pseudomorphic Nb on Zr(0001) | r2SCAN+rVV10 | lower principal misfit strain (positive if stretched) (against its own bcc (110)): -1.8 % | higher principal misfit strain (positive if stretched) (against its own bcc (110)): 20.2 % | biaxial misfit strain (positive if stretched) (against fcc (111) at the same volume per atom): 10.2 %
freestanding (112)-oriented tetragonal Hf0.5Zr0.5O2 (P42/nmc) thin film with a thickness of 8 cation layers, planes indexed in a 3.6 × 3.6 × 5.2 Å lattice, alternating hafnium and zirconium planes, oxygen adatoms bound as peroxide at 3 per 37 Å² on each face | r2SCAN+rVV10 (remark: not checked against measurements; only metastable; rough) | energy of a triplet state above the singlet: 3.3 eV
the reaction PF2* → PF* + F* on Si-terminated IrSi(011) (axes b < a < c) | rev-vdW-DF2 (remark: this method missed its lab check) | activation barrier from the adsorbed reactant: 0.38 eV
elementary step CH2NH2* → CHNH2* + H* on Si-terminated MoSi2(10-11) (hexagonal phase) | r2SCAN+rVV10//rev-vdW-DF2 (remark: the same calculation in rev-vdW-DF2 missed its lab check; the surface itself rearranges) | activation barrier from the adsorbed reactant: 0.86 eV
wurtzite ZnO [P63mc], B on Zn's site, charge +1, no free-carrier scattering, 1e20 defects/cm³ | PBEsol (partly with r2SCAN force constants) + T-matrix and Boltzmann transport (remark: the same calculation in r2SCAN missed its lab check on dopants that give free carriers) | mean phonon-defect scattering rate from the mass change alone (1.5 THz): 0.55 ns⁻¹ | mean phonon-defect scattering rate from the mass change alone (2 THz): 1.6 ns⁻¹ | mean phonon-defect scattering rate from the mass change alone (3 THz): 13 ns⁻¹ | mean phonon-defect scattering rate from the mass change alone (4 THz): 34 ns⁻¹
amorphous Al2O3 with 7.2×10¹⁴ OH/cm², reaction Mo(MeCp)(CO)2(NO) → Mo(MeCp)(CO)(NO)* + CO (Mo(MeCp)(CO)2(NO) = dicarbonyl(methylcyclopentadienyl)(nitrosyl)molybdenum) at a full inhibitor layer of bis(dimethylamino)dimethylsilane (bound by SiMe2(NMe2)2 + H* → SiC4H12N* + C2H7N; 1.8 per nm²), simulation cell cross-section 1.11 nm² | r2SCAN+rVV10 (remark: not checked against measurements; one patch of a glass that a learned potential made; the slab has a lower form) | reaction energy (from the separated reactants to the adsorbed products): 0.74 eV | reaction energy (from the separated reactants to the separated products): 0.90 eV
amorphous SiO2 with 4.1×10¹⁴ OH/cm², reaction O-H* + Hf(NMe2)4 → O-Hf(NMe2)3* + HNMe2 (Hf(NMe2)4 = tetrakis(dimethylamido)hafnium) at a full inhibitor layer of benzotriazole (bound by benzotriazole + OH* → C6H4N3* + H2O; 2.1 per nm²), 1.45 nm² periodic slab, gas held at 10 Pa | transition-state theory on ωB97M-V//r2SCAN+rVV10 (remark: not checked against measurements; one patch of a glass that a learned potential made; the slab has a lower form; with estimated vibrations) | Arrhenius activation energy of the reaction from the adsorbed state (250 °C): 0.38 eV | log10 of the rate constant of the reaction from the adsorbed state in s⁻¹ (250 °C): 6.9 | log10 of the reverse rate constant in s⁻¹ (250 °C): -3.4 | Arrhenius activation energy of desorption of the gaseous product (250 °C): 0.62 eV | log10 of the rate constant of desorption of the gaseous product in s⁻¹ (250 °C): 10.2 | log10 of the reaction probability per collision (250 °C): -3.6
MnP-type NiSi (110) twin boundary with Zn in place of Ni, 1.47 solute atoms/nm² | r2SCAN meta-GGA | shortest Zn-Si distance: 2.42 Å | shortest Zn-Ni distance: 2.59 Å | Bader charge of the Zn solute: 0.22 e | expansion normal to the boundary, relative to the clean one: 0.07 Å
(100) LiF, reaction Li* + F* + HNMe2(g) → Li(NMe2)* + HF(g) at a top Li atom (originally bonded to 5 F), 1.18 nm^2 surface supercell | rev-vdW-DF2//r2SCAN+rVV10 (remark: not checked against measurements) | reaction energy of the ligand's uptake: 2.90 eV
the aqueous conversion of [In(NO3)(OH)(H2O)4]⁺ (octahedral, singlet, ligand bound by 1 O) to [In(NO3)(OH)(H2O)5]⁺ (pentagonal bipyramidal, singlet, ligand bound by 1 O), balanced by liquid water; ligand, in any protonation state: nitrate | ωB97M-V/SMD//B3LYP-D4 with no outer waters (remark: not checked against measurements) | standard Gibbs energy change at 25 °C: 18.0 kJ/mol
nickel monoaluminide [Pm-3m, no. 221], vacancy-mediated migration of W, substitutional on the Ni site, paired with V_Ni | r2SCAN meta-GGA (remark: not checked against measurements) | solute-vacancy binding energy (positive if they attract): 0.12 eV
Au–Au pair (neutral atoms, isolated), collision: head-on, energy: CM frame, electronic state: lowest found | scalar-relativistic Hartree-Fock (remark: not checked against measurements) | distance of closest approach (at 1000 eV): 0.793 Å | distance of closest approach (at 3000 eV): 0.597 Å
gas-phase dissociation Se(NMe2)⁺ → Se⁺ + NMe2 | ωB97M-V//ωB97X-D3(BJ) (remark: not checked against measurements) | dissociation energy at 0 K: 4.41 eV
conversion of [Ba(H2O)9]²⁺ to the neutral complex [Ba(HPO4)(H2O)8] in aqueous solution by uptake of HPO4²⁻ and loss of H2O, ligand, in any protonation state: phosphate | r2SCAN-D4/SMD//B3LYP-D4 with no outer waters (remark: the same calculation in ωB97M-V/SMD missed its lab check; the method's mean absolute error on like measurements is 8.8 log units) | log10 of the binding constant at 25 °C: 7.9
otherwise hydrogen-covered silicon (110) surface, reaction GeH4(g) → GeH3* + H* (dissociative adsorption; GeH3 goes to the Si atom and H to the Ge atom) at two bonded surface atoms (bare Si and bare Ge), periodic surface cell, 1.25 nm² | r2SCAN+rVV10 (remark: not checked against measurements; one fragment hasn't reached its own site; other bonds change too) | reaction energy (from the separated reactants to the product): -0.78 eV
Sr-doped tetragonal HfO2 (P42/nmc, 6.25% cation substitution, 3.12% of O sites vacant for charge compensation) with dopants sequentially filling adjacent cation planes perpendicular to the b axis of the polar phase, unstrained Hf30Sr2O62 supercell | r2SCAN+rVV10 (remark: this method missed its lab check; the tetragonal cell is distorted, and is tetragonal only on average) | energy relative to the polar Pca21 phase: -13.1 meV per formula unit